[GGA-PBEsol] hexagonal La2O2S (space group P-3m1): me* = 0.92 m₀
[PW91] YGaN2 (space group P-4m2), -0.75% biaxial strain in the (110) plane: me* = 0.22 m₀
[LDA] zinc-blende ZnS, +2.4% (001) biaxial strain, out-of-plane dimension fixed: me* = 0.15 m₀; vs measured: unstrained ZnS (zincblende, F-43m): electron mass = 0.34 m_e (average mass at zone centre)
[WC] rhombohedral AlGaN2 (space group #166): me* = 0.33 m₀
[GGA-PBEsol] α-alane (aluminum hydride), at 5 GPa: me* = 0.33 m₀
[GFN1-xTB (tight binding)] 3C-SiC (space group F-43m), +1.8% shear strain between [001] and [110] (remark: doubtful): me* = 0.43 m₀; vs measured: unstrained SiC (zincblende, F-43m): electron mass = 0.31 m_e
[BLYP] In3BP4 (space group P-43m): me* = 0.05 m₀
[GGA-PBEsol] orthorhombic SnSiO4 (space group #65), in the SnGeO4 lattice: me* = 0.21 m₀
[LDA] anti-CdCl2-type cesium oxide, at 4.5 GPa: me* = 0.50 m₀
[LDA] Zn2SeTe (space group P-4m2), +3% uniaxial strain along [001]: me* = 0.08 m₀
[PW91] zinc-blende CdTe (space group F-43m): me* = 0.06 m₀; vs measured: electron mass = 0.1 m_e (zincblende)
[WC] w-boron nitride (space group #186): me* = 0.41 m₀
[PBEsol+D3] B3 aluminum phosphide: me* = 0.31 m₀
[PW91] antifluorite lithium selenide, at 1.5 GPa: me* = 0.37 m₀
[r²SCAN] stishovite (SiO2) (space group P42/mnm), at 8 GPa: me* = 0.46 m₀; vs measured: SiO2 (amorphous): electron mass = 0.5 m_e (film, tunnelling effective mass, thermally grown thin oxide, Fowler-Nordheim tunnelling)
[r²SCAN] trigonal CaCd2P2 (space group #164): me* = 0.14 m₀
[PBE+D3(BJ)] tetragonal AlB2N3 (space group #119), biaxially strained by -1.6% in the (001) plane: me* = 0.44 m₀
[GGA-PBE] antifluorite sodium selenide (space group #225): me* = 0.23 m₀
[GGA-PBEsol] wurtzite SiGe (space group P63mc), -2.4% biaxial strain in the (0001) plane (remark: doubtful: the gap is so narrow that the bands may be inverted): me* = 0.25 m₀
[GGA-PBEsol] rhombohedral MgGeO2 (space group #166): me* = 0.50 m₀
[WC] tetragonal AlB2P2As (space group #119) (remark: doubtful): me* = 0.38 m₀
[revPBE] rhombohedral Li4SeS (space group #166), periodic 1/1 multilayer: me* = 0.39 m₀
[GGA-PBE] tetragonal GeS2 (space group I-42d) (remark: doubtful): me* = 0.48 m₀
[LDA] K2SrC2O6 (space group R-3m): me* = 0.68 m₀